gas-phase reaction between Zn(CH3)2 and OH yielding Zn(CH2)(CH3) and H2O by abstraction
functional: transition-state theory with Eckart tunneling on ωB97M-V//ωB97X-D3(BJ)
remark: overstated, as the saddle lies below the reactants
log10 of the rate constant in cm³ molecule⁻¹ s⁻¹ (100 °C, high-pressure limit): -10.3
log10 of the rate constant in cm³ molecule⁻¹ s⁻¹ (200 °C, high-pressure limit): -10.6
log10 of the rate constant in cm³ molecule⁻¹ s⁻¹ (300 °C, high-pressure limit): -10.7
log10 of the rate constant in cm³ molecule⁻¹ s⁻¹ (400 °C, high-pressure limit): -10.8

α-cristobalite SiO2(101) with 4.9 single silanols per nm², C atom (in C3H10N, which has no bond to the surface; bonded to 3 H and N) of reacted HNEtMe (turned into C3H10N (with H from the slab, with no bond to the surface)), coverage 0.61 per nm²
functional: r²SCAN ΔSCF on r²SCAN+rVV10 geometries
remark: not checked against measurements; other products may be lower
core-level C 1s binding-energy shift (relative to C bonded to 3 H and N in gaseous HNEtMe): 1.14 eV
initial-state part of the C 1s shift (relative to C bonded to 3 H and N in gaseous HNEtMe): 1.75 eV
final-state (screening) part of the C 1s shift (relative to C bonded to 3 H and N in gaseous HNEtMe): -0.61 eV

amorphous Al2O3 on amorphous SiO2, Al atom (bonded to 4 O at 1.72 to 1.88 Å; 3.9 Å from the defect's centre; 4.7 Å into the amorphous Al2O3 from the interface) at interstitial H (charge +1; 5.1 Å into the amorphous Al2O3 from the interface) in a stack
functional: r²SCAN ΔSCF on HSE06 geometries
remark: atoms' shifts narrowly missed their lab check; one small model of the interface; includes a wider rearrangement of the stack; the frozen core made Al's shifts 12% off in test molecules
core-level Al 2p binding-energy shift (relative to the mean line inside the amorphous Al2O3 without the defect): 0.65 eV

anatase TiO2 supercell of 16 formula units with 1 Ti replaced by Mg and 1 O vacancy, minimum-energy configuration among those sampled, fully optimized, Pm symmetry, axes as in undistorted anatase, ordered a ≤ b
functional: LDA
remark: not checked against measurements; the cell is polar, so this may be a frozen ferroelectric's response; includes local shifts around the defects
ionic polarization from formal charges: 1.4 μC/cm²

γ-brass Ir2Zn11
functional: rev-vdW-DF2
remark: not checked against measurements
harmonic free energy of formation at 200 °C: -0.168 eV/atom
harmonic free energy of formation at 300 °C: -0.165 eV/atom
harmonic free energy of formation at 400 °C: -0.162 eV/atom

Pca2₁ ZrO2 with 6.25% Ti on the cation sites, (111) film, equibiaxial strain -1%, one SQS realization, cell contents Zr30Ti2O64
functional: r2SCAN
remark: not checked against measurements
calculated band gap (counting any defect levels): 3.44 eV

BuSH adsorbed on Si(100)-(2×1), with one H on each dimer atom, adsorbed without dissociation, 0.85/nm²
functional: rev-vdW-DF2//r²SCAN+rVV10
remark: not checked against measurements
adsorption energy (negative if bound): -0.38 eV

C2H6* → C2H5* + H* on Al/Ir-terminated IrAl(110)
functional: harmonic transition-state theory on rev-vdW-DF2
remark: this method missed its lab check on barriers
log10 of the forward rate constant in s⁻¹ (200 °C): 5.9
log10 of the forward rate constant in s⁻¹ (300 °C): 6.8
log10 of the forward rate constant in s⁻¹ (400 °C): 7.5
log10 of the backward rate constant in s⁻¹ (300 °C, per site at unit coverages): 6.4
log10 of the reaction probability per collision from the gas (300 °C): -5.3

aluminum antimonide (F-43m), twinned slab bounded by two (111) twin boundaries three interplanar spacings apart, for the pair of bounding faces
functional: PBEsol on r²SCAN geometries
step in an electron's potential energy across the fault (going towards the cation face): 0.008 eV

isolated neutral B–Tl diatomic system, lowest electronic state found, relative to the separated-atom limit
functional: scalar-relativistic CCSD(T)
remark: not checked against measurements
interaction energy (0.6 Å apart): 391.5 eV
interaction energy (0.7 Å apart): 229.9 eV

wurtzite Al0.67Sc0.33N(0001) capacitor with short-circuited Pt(111) electrodes, 8 cation planes thick, ordered alloy with zigzag chains of the rarer cation, fcc Pt strained to fit the film, abrupt single-domain model, with Si in place of all the outermost cations at its top interface, polarized toward the top interface
functional: PBEsol on r²SCAN+rVV10 geometries
remark: the same calculation in HSE06 missed its lab check; an electrode reconstructed
electron barrier (interface that the polarization points away from): 1.40 eV
electron barrier (interface that the polarization points toward): 2.09 eV
hole barrier (interface that the polarization points away from): 1.34 eV
hole barrier (interface that the polarization points toward): 0.65 eV

WO2I2(ads) → WOI2(ads) + O(ads) on Si-terminated tetragonal WSi2(112)
functional: optB88-vdW//rev-vdW-DF2
remark: the same calculation in rev-vdW-DF2 missed its lab check; the surface itself rearranges; an earlier saddle may be higher; no saddle was found on the path
energy of the proposed path's top above the adsorbed reactant: 0.42 eV
energy of the proposed path's top relative to the gas-phase reactant: -2.79 eV

Si–H bond oxidation in Si(OH)2F-H by aqueous H2O2, 3 additional explicit water molecules, 1 M etchant, stepwise oxidation
functional: ωB97M-V/SMD//B3LYP-D4
remark: this method missed its lab check
Gibbs energy barrier at 25 °C (largest rise from the reactants or any minimum reached first): 103.5 kJ/mol
log10 of the Eyring rate per bond in s⁻¹ (25 °C, 1 mol/L of etchant): -5.3
log10 of the second-order Eyring rate constant per bond in L mol⁻¹ s⁻¹ (25 °C, dilute limit): -5.3

clean Ru(0001), reaction [C6H13S]* + Ru(EtCp)2 → EtCp* + [C6H13S]Ru(EtCp) (Ru(EtCp)2 = bis(ethylcyclopentadienyl)ruthenium) at a full inhibitor layer of hexanethiol (bound by HexSH → C6H13S* + ½ H2; 5.7 per nm²), less one molecule per cell,, 1.57 nm² periodic slab, gas held at 10 Pa
functional: transition-state theory on rev-vdW-DF2//r²SCAN+rVV10
remark: not checked against measurements; an inhibitor lifts off the surface, over an unknown barrier; from a constrained structure, not a true saddle; includes a rearrangement of the surface; the top may be a constrained point on the way into the layer; with estimated vibrations
log10 of the rate constant of the reaction from the adsorbed state in s⁻¹ (250 °C): -20.9

clean Cu(111), reaction [C6H6N]* + TaCl5 → Cl* + [C6H6N]TaCl4 at a full inhibitor layer of aniline (bound by aniline → C6H6N* + ½ H2; 5.4 per nm²), less one molecule per cell,, 1.48 nm² supercell
functional: rev-vdW-DF2//r²SCAN+rVV10
remark: not checked against measurements
reaction energy (from the separated reactants to the separated products): -0.78 eV

InGaZnO4 (P2/m), vacancy of Ga next to a vacancy of O, Ga and Zn ordered in rows, charge 0, spin 1/2, on the O site with 2 Ga and 2 Zn at a mean 1.99 Å, about C1 symmetry, nucleus: Ga with 5 O at 1.88 to 2.12 Å, 3.86 Å from the atom with the most spin
functional: DD-PBE0 on HSE06 geometries
remark: the isotropic part lacks core polarization
isotropic ⁶⁹Ga hyperfine coupling a: -10.8 MHz
axial ⁶⁹Ga hyperfine coupling b (A∥ = a + 2b): 1.46 MHz

hydroxylated MgO(111), with 13.1 bridging OH per nm², etch step *Mg + *OH + HCl(g) → *Mg-Cl + H2O(g) (HCl turning OH into H2O), 0.91 nm² surface cell
functional: r²SCAN+rVV10
remark: the saddle covers only a later part of the step; the saddle may be that of another motion
zero-point correction to the activation barrier (from the start of the path): 0.01 eV
zero-point correction to the transition-state energy (relative to the separated reactants): 0.13 eV

a-Si3N4 with 4.3 NH2/nm² and 4.3 NH/nm², reaction C3H7Cl2Si* + H2 → C3H8Cl2Si + H* at a full inhibitor layer of trichloro(propyl)silane (bound by Si(nPr)Cl3 + H* → SiC3H7Cl2* + HCl; 2.6 per nm²), 1.16 nm² supercell
functional: r²SCAN+rVV10
remark: its edge-sharing tetrahedra may be unusually reactive; one patch of a glass that a learned potential made; the slab has a lower form
length of the new H-N bond in the product: 1.01 Å

clean TiN(100), full inhibitor layer of hexanethiol (bound by HexSH → C6H13S* + ½ H2), A = 1.78 nm², θ = 5.6 molecules nm⁻²
functional: RPBE//r²SCAN+rVV10
remark: r2SCAN+rVV10 missed its lab check on layers' densities and losses
mean reaction energy per molecule: 0.16 eV
reaction energy of putting back the most weakly held molecule: 1.52 eV

gaseous C2F5Cl, name: chloropentafluoroethane
functional: binary-encounter-Bethe (BEB) theory on Hartree-Fock orbitals with an ωB97M-V threshold
remark: not checked against measurements
electron-impact ionization rate coefficient (Maxwellian electrons, kT = 2 eV): 4.3e-17 m³/s
electron-impact ionization rate coefficient (Maxwellian electrons, kT = 3 eV): 5.5e-16 m³/s
electron-impact ionization rate coefficient (Maxwellian electrons, kT = 5 eV): 5.3e-15 m³/s
electron-impact ionization rate coefficient (Maxwellian electrons, kT = 10 eV): 4e-14 m³/s

the reaction SiCH3* → CH3* + Si* on Al-terminated θ-CuAl2(001)
functional: rev-vdW-DF2
C-Si distance in the transition state (breaking bond): 2.27 Å
magnitude of the transition state's imaginary frequency (rigid slab): 206 cm-1
net Bader charge on the adsorbate in the transition state: -1.30 e
zero-point correction to the forward barrier: -0.06 eV

isolated neutral P–Sb diatomic system, lowest-energy state found, zero impact parameter, as a function of c.m. collision energy
functional: scalar-relativistic PBE0
remark: not checked against measurements
distance of closest approach (at 1000 eV): 0.565 Å

amorphous In-Ga-Zn oxide (In:Ga:Zn = 1:3:6), O atom (bonded to 1 In, 1 Ga and 1 Zn; to 1 In, 1 Ga and 2 Zn without the defect; 2.54 Å from the defect) at an O vacancy (charge 0; the missing O was bonded to 1 Ga and 3 Zn; nearest metals Zn at 1.5 Å, Zn at 1.6 Å, Zn at 1.9 Å, Ga at 2.6 Å and Zn at 3.1 Å)
functional: r2SCAN
remark: such values missed their lab check; a learned potential made the glass; includes a lasting rearrangement of the glass
quadrupole coupling C_Q of ¹⁷O: 4.83 MHz
field-gradient asymmetry η: 0.88

the gas-phase ion-pair formation e⁻ + Ir(acac)(C2H4) → Ir(C2H4)⁺ + acac⁻ + e⁻, acac: acetylacetonato
functional: ωB97M-V//ωB97X-D3(BJ)
remark: not checked against measurements
thermochemical threshold energy at 0 K: 8.40 eV